We ran r2SCAN meta-GGA on Al2SeO6 (space group Pnnm, orthorhombic) and found that its formation enthalpy is -2.1 eV/atom.

When SrLiBO3 (space group P21/c, monoclinic) is calculated with r2SCAN meta-GGA, the formation enthalpy is -2.9 eV/atom.

When β-MnS (space group F-43m, cubic) is calculated with r2SCAN and HSE06, the position of the strongest infrared absorption band is 286 cm-1, the intensity of the strongest IR band is 519 km/mol, the total intensity of the IR-active modes is 519 km/mol and the maximum polar-mode LO frequency ωLO is 349 cm-1.

When SnAg2Se2S (space group Cmc21, orthorhombic) is calculated with r2SCAN+rVV10 and r2SCAN, the stiffness matrix element C11 is 49.7 GPa, the stiffness matrix element C12 is 43.0 GPa, the stiffness matrix element C13 is 36.2 GPa, the stiffness matrix element C22 is 70.6 GPa, the stiffness matrix element C23 is 42.2 GPa and the stiffness matrix element C33 is 80.1 GPa.

We ran r2SCAN + SOC on electrons in SrTiSi2O7 (space group Cmcm) and found that its thermopower at room temperature for a doping level of 1e+18 cm⁻³ is -739 uV/K, its thermopower at room temperature for a doping level of 1e+19 cm⁻³ is -541 uV/K, its thermopower at room temperature for a doping level of 1e+20 cm⁻³ is -344 uV/K and its thermopower at room temperature for a doping level of 1e+21 cm⁻³ is -158 uV/K.

When Al4MnZnSe8 (space group P-4, tetragonal) (at 600 K) is calculated with r2SCAN+rVV10, the frequency below which phonons contribute 50% of κL in 100 nm grains is 47 cm-1 and the frequency below which phonons contribute 90% of κL in 100 nm grains is 105 cm-1.

We ran r2SCAN+rVV10 on FrCmCl4 (space group P-1, triclinic) (at 300 K) and found that its phonon thermal conductivity in the a direction inside one 100 nm grain is 0.43 W m⁻¹ K⁻¹, its κL along b in a single 100 nm grain is 0.56 W m⁻¹ K⁻¹ and its κL ∥ c (within one 100 nm grain) is 0.46 W m⁻¹ K⁻¹.

We ran r2SCAN + SOC on SrTeS2 (space group C2/c) (remark: The undoped crystal's own electrons and holes change the coefficient by 10 μV/K or more up to 10¹⁹ per cm³ at 900 K, and the second set's often at heavier doping and lower temperature too. Those values, of which some even have their sign reversed, hang on the gap, and on giving electrons and holes the same relaxation time. r2SCAN usually makes a gap too narrow. HSE06 gives these bands a gap of 1.45 eV) and found that its thermopower S (undoped, T = 600 K) is -494 uV/K and its thermopower S (undoped, T = 900 K) is -395 uV/K.